## α-aluminum(III) oxide, Si_i, defects of charge +2 at 1×10²⁰ cm⁻³, no scattering by free electrons or holes, mean over crystal directions
HSE06 (partly with r2SCAN force constants) + T-matrix and Boltzmann transport results
remark: the same calculation in r2SCAN missed its lab check on dopants that give free carriers; the defect's scattering is probably a little low
reduction of the lattice thermal conductivity at 300 K: 35 %
added thermal resistivity at 300 K: 14 m K/kW

## Ho-substituted polar orthorhombic Hf0.5Zr0.5O2 with Ho on 12.5% of cation sites and 3.12% of the O sites vacant to compensate it, zero external stress, random alloy modelled by one Hf14Zr14Ho4O62 SQS
DFT-HSE06 results
mean static permittivity (at fixed strain): 24.0
static permittivity along the long axis a (at fixed strain): 20.1
static permittivity along b (at fixed strain): 23.9
static permittivity along the polar axis c (at fixed strain): 28.1

## rock-salt SrO supercell with 1 of its 16 Sr atoms replaced by Ba, stress-free, space group Im-3m, pseudocubic axes a ≤ b ≤ c, single domain at 0 K and fixed strain
r2SCAN+rVV10 with PBEsol's Born charges and ε∞ results
remark: this method missed its lab check
mean static permittivity: 18.5
static permittivity along a: 18.5
static permittivity along b: 18.5
static permittivity along c: 18.5

## amorphous In-Ga-Zn oxide (In:Ga:Zn = 5:1:6), In atom (bonded to 5 O; 3.03 Å from the defect) at interstitial H (charge +1; as a hydroxyl; nearest metals In at 2.6 Å, In at 2.6 Å, Zn at 2.7 Å, Zn at 2.7 Å and In at 3.0 Å)
DFT-r2SCAN results
remark: not checked against measurements; a learned potential made the glass; without the cell's charged background, about 0.2 eV higher per unit of positive charge; with the core hole its sign may differ
initial-state In 1s binding-energy shift (relative to its element's mean in the defect-free film): 0.47 eV
initial-state In 1s binding-energy shift (relative to the same atom without the defect): -0.15 eV

## hafnium(IV) oxide (HfO2) (space group Pca2_1), Ti_Hf-N_O complex, charge 0, spin 1/2, on the O site with 3 Hf at a mean 2.10 Å, about C1 symmetry, nucleus: O with 2 Hf at 2.04 to 2.14 Å and 1 Ti at 2.07 Å, 2.61 Å from the atom with the most spin
DD-PBE0 on HSE06 geometries results
remark: this charge is never the stable one; the electron may be partly the host's own
isotropic ¹⁷O hyperfine coupling a: -8.53 MHz
axial ¹⁷O hyperfine coupling b (A∥ = a + 2b): -6.43 MHz
quadrupole coupling eQVzz/h of ¹⁷O: 1.81 MHz
net spin on the atom (in its Voronoi cell): 0.036 electrons

## gas-phase abstraction Sb(N(CH3)2)3 + CH3 → Sb(CH3NCH2)(N(CH3)2)2 + CH4
ωB97M-V//ωB97X-D3(BJ) results
Eckart tunneling factor at the highest transition state (100 °C): 4.2
Eckart tunneling factor at the highest transition state (200 °C): 2.4
Eckart tunneling factor at the highest transition state (300 °C): 1.8
Eckart tunneling factor at the highest transition state (400 °C): 1.5

## OH-terminated α-cristobalite SiO2(101) bearing 4.9 single Si–OH groups per square nanometer, O atom (in H3O2Si; bonded to H and O; accepting an H bond from O, donating an H bond to O) of the adsorbed product of the step O-SiH3* + H2O2 → O-SiH2(OOH)* + H2 (earlier: SiH3(NiPr2) binds at O-H and loses NiPr2 as HNiPr2), θ = 0.61 nm⁻²
r2SCAN on r2SCAN+rVV10 geometries results
remark: the product may have lower forms; less sure, as electrons probably drifted into a level that the hole pulls down
Bader charge of O (with the core hole, counting its charge): -0.41 e
adsorbate's gain of Bader electrons with the core hole (which overstates the charge transfer): 0.13

## gas-phase dissociative ionization e⁻ + SbCl2(NEtMe) → SbCl(NEtMe) + Cl⁺ + 2 e⁻
r2SCAN-D4//ωB97X-D3(BJ) results
remark: not checked against measurements
thermochemical threshold energy at 0 K: 16.54 eV

## luzonite Ga3AlAs4, Pt_Ga, atomically ordered alloy
DD-RSH-CAM results
zero phonon line (electron capture at charge 0): 1.06 eV
relaxation energy (electron capture at charge 0): 0.18 eV
mean phonon energy (electron capture at charge 0): 23 meV
lower bound on the Huang Rhys factor (electron capture at charge 0): 7.8
classical barrier to nonradiative capture (electron capture at charge 0): 1.05 eV
emission peak if radiative (electron capture at charge 0): 0.87 eV

## the reaction N2H4* + Cl* → NH2NH* + HCl* on Ir(111) precovered with 7.8 Cl per nm², 1.03 nm² cell
optB88-vdW//rev-vdW-DF2 results
remark: the same calculation in rev-vdW-DF2 missed its lab check on clean surfaces' barriers; the barrier may be too high, as the path starts above the reactants' lowest state; the layer rearranges into a higher form than its reference, and a lower one may exist; the search may have missed a lower arrangement of the layer
reverse activation barrier from the separately adsorbed products: 0.29 eV

## free-standing ZrO2 slab (parent phase: antipolar orthorhombic Pbca, orientation: (100), cation layers: 6), reference cell for hkl: 10.1 × 5.3 × 5.1 Å, adsorbate loading per face: 2 NH3 per 27 Å²
r2SCAN on r2SCAN+rVV10 geometries results
remark: not checked against measurements; the bare film is only metastable
energy change from the bare film (per NH3 taken up, negative if favorable): -1.164 eV

## reaction Ru(PhEt)(chd)(g) + 5/2 (CH3)3CNH2(g) → Ru(s) + 43/4 C2H4(g) + 5/2 HCN(g), PhEt: ethylbenzene, chd: 1,3-cyclohexadiene
ωB97M(2) with measured sublimation enthalpies results
remark: the same calculation in ωB97M-V missed its lab check
reaction enthalpy at 298 K: 11.34 eV

## AlN(10-10) fully covered with Al–OH and N–H groups (one adsorbate per top-layer Al or N), gain peak (mostly the C-H stretch of CH3 bonded to N; the higher in wavenumber of 2 such) in the infrared difference spectrum (after less before, reacting groups only, field normal to the surface, 20 cm-1 line width) of the step O-H* + Hf(NMe2)4 → O-Hf(NMe2)3* + HNMe2, cell covering 0.9 square nanometres
r2SCAN+rVV10 results
remark: not checked against measurements; noisy force constants; the product may have lower forms
infrared intensity gained (per cell, as that of one line of the same height): 2.3 km/mol

## amorphous indium-gallium oxide (2:1 In:Ga), O atom (bonded to 2 In and 1 Ga; 3.95 Å from the defect) at interstitial H (charge -1; as a hydroxyl; nearest metals Ga at 2.4 Å, In at 2.5 Å, In at 2.7 Å, In at 2.9 Å and In at 3.0 Å)
LAK on r2SCAN geometries results
remark: such values missed their lab check; a learned potential made the glass; the structure isn't a minimum in HSE06; it may ionize in a larger cell; metals trap two of the electrons, and in HSE06 such forms are almost never as stable as charge +1
quadrupole coupling C_Q of ¹⁷O: 4.81 MHz

## first transition state in the aqueous cleavage of the Hf-O bond of Hf(OSiH3)2(OH)-OSiH3 (a cluster model of a silicate of Hf) by HF with H3O⁺, 3 further explicit waters, etchant at 1 mol/L, its parts already together, a path on which the metal first binds the new group; at this point: Hf-F forms and H transfer
B3LYP-D4/C-PCM results
Hf-O distance (bond to the leaving group): 1.985 Å
magnitude of the imaginary frequency: 87 cm-1
Hf-F distance (forming bond): 2.822 Å
angle between the forming bond and the bond to the leaving group: 70 degrees

## reconstructed amorphous InGaZnO4 with OH, then OH replaced by F at 1.7 per nm², recoil ejection of F from the surface, T = 0 K, cell area A = 1.16 nm², outward recoil ⊥ surface, F bound to 1 surface In, height −0.55 Å relative to the topmost atom
r2SCAN molecular dynamics results
remark: not checked against measurements; the fragment may still share charge with the slab where its flight was stopped; a learned potential made the glass; from the kinematics of one elastic head-on hit from behind, so not a sputtering threshold
minimum He ion energy to give the threshold recoil: 9.96 eV
minimum Ne ion energy to give the threshold recoil: 5.73 eV
minimum Ar ion energy to give the threshold recoil: 6.55 eV
minimum Kr ion energy to give the threshold recoil: 9.50 eV
minimum Xe ion energy to give the threshold recoil: 13.0 eV
minimum electron energy to give the threshold recoil: 47.4 keV